Calculated properties

hexagonal Sn2Cu3Ni3 (P-6m2) by AM05 => mean atomic volume 13.0 A^3/atom
wurtzite zinc telluride (P6_3mc), at 3 gigapascals by GGA-PBEsol => reciprocal of the direction-averaged inverse hole effective mass 0.242 m_0 [experimental value: ZnTe (zincblende, F-43m) at ambient pressure: hole mass 0.6 m_e]
AgCd (Pm-3m) by GGA-PBE => average DOS within approximately ±0.2 eV of the Fermi level 0.257 states/eV per atom, average band velocity magnitude at EF 15.49 10⁵ m/s, polycrystalline shear modulus in the Voigt-Reuss-Hill approximation 16.06 GPa, VRH Young's modulus 44.98 GPa, C11 77.56 GPa, C12 74.29 GPa
cubic aluminum monophosphide, ε_biax = +2.4% in the (001) plane, all other strains zero by GGA-PBEsol => strain energy Es 13.54 meV per atom, ⟨σ∥⟩ (tension positive) 4.234 GPa